Computed values

| Crystal | Space group | System | Method | Remark | Result |
|---|---|---|---|---|---|
| β-Si$_3$N$_4$ | - | Hf-on-Si substitution neighboring a B-on-Si substitution (Hf$_{\mathrm{Si}}$–B$_{\mathrm{Si}}$), charge 0, C1 but nearly Cs symmetry, local vibrational mode: the highest of 3, mostly of atoms other than the defect's B, in a phonon gap | RPBE at r2SCAN's lattice | its lab check passed, but had no case like this | harmonic frequency 821 cm^-1 |
| clean Si0.5Ge0.5(001)-2×1 | - | band of the scissor of AsH2 bonded to Si (one mode per cell) at the reacting site after the step AsH3(g) → AsH2* + H* (at the two atoms of one dimer (bare Si and bare Si)), 2.5 nm² surface cell | r2SCAN+rVV10 | the product may have lower forms | harmonic vibrational frequency 970 cm^-1; harmonic wavenumber after deuteration (H → D) 690 cm^-1 |
| 4H-SiC | P6$_3$mc | interstitial F atom neighboring an Al-on-Si substitution (F$_{\mathrm{i}}$–Al$_{\mathrm{Si}}$), 4H polytype, charge 0, Cs symmetry, local vibrational mode: the 3rd highest of 4, mostly of atoms other than the defect's F and Al, in a phonon gap | HSE06 at r2SCAN's lattice | its lab check passed, but had no case like this | harmonic frequency 711 cm^-1 |
| corundum (Al$_2$O$_3$) | - | interstitial H atom neighboring a C-on-O substitution (H$_{\mathrm{i}}$–C$_{\mathrm{O}}$), charge 0, C1 symmetry, local vibrational mode: the highest of 2, mainly a stretch of C-H | DFT (r2SCAN) | - | harmonic frequency 3152 cm^-1; ω$_{harm}$ (defect H → D) 2309 cm^-1; ω$_{harm}$ (¹²C → ¹³C at the defect's C) 3143 cm^-1 |
| otherwise H-terminated Si(001)-2×1 | - | band of the Si-Cl stretch of Cl bonded to Si (mixed with the motion of the slab's own bonds; one mode per cell) at the reacting site after the step BCl3(g) → BCl2* + Cl* (at the two atoms of one dimer (bare Si and bare Si)), 2.4 nm² surface cell | rev-vdW-DF2 | the product may have lower forms | harmonic vibrational frequency 501 cm^-1 |
| AlN(10-10), with one NH2 on each top Al and one H on each top N | - | band of the N-H stretch of NH bonded to Al and Hf (one mode per cell) at the reacting site after the step N-H* + Hf(NMe2)4 → N-Hf(NMe2)3* + HNMe2, 0.9 nm² cell | DFT-PBEsol | the product may have lower forms | harmonic vibrational frequency 3305 cm^-1 |
| hydroxylated monoclinic HfO2(-111), with 2.3 terminal OH and 2.3 bridging OH per nm² | - | band of the skeletal bend at Hf bonded to seven O (mixed with the Mo-C stretch of C bonded to Mo and O; one mode per cell) at the reacting site after the step Mo(CO)6 → Mo(CO)5* + CO, 1.3 nm² cell | DFT-PBEsol | such values missed their lab check in r2SCAN+rVV10; the product may have lower forms | harmonic vibrational frequency 466 cm^-1 |
| alpha-quartz SiO$_2$ | - | Mg-on-Si substitution neighboring a C-on-O substitution (Mg$_{\mathrm{Si}}$–C$_{\mathrm{O}}$), charge +1, C1 symmetry, local vibrational mode: the only one, mainly a stretch of O-C | RPBE at r2SCAN's lattice | its lab check passed, but had no case like this; may lie within the host's longitudinal optical band | harmonic frequency calculated in the 72-atom host supercell with one k-point 1240 cm^-1 |